Computed values

| Crystal | Case | Functional | Remark | Result |
|---|---|---|---|---|
| polar orthorhombic (Pca21) Hf0.5Zr0.5O2 with Ba on 3.12% of the cation sites and compensating vacancies on 1.56% of the O sites | (001) film at -1% biaxial strain, one quasi-random Zr16Hf15BaO63 cell | r2SCAN+rVV10 | - | mean Bader charge on Ba atoms 1.52 e |
| barium-doped HfO$_{2}$, monoclinic P21/c polymorph, 6.25% cation-site substitution, 3.12% of O sites vacant as compensation | in-plane lattice fixed to the polar phase's (111) plane at -2% biaxial strain, most stable orientation of this phase, one Hf$_{30}$Ba$_{2}$O$_{62}$ special quasirandom structure | r2SCAN+rVV10 | the monoclinic phase is strongly distorted | mean Bader charge on Ba atoms 1.54 e; mean Bader charge on Hf atoms 2.71 e; mean Bader charge on O atoms -1.36 e |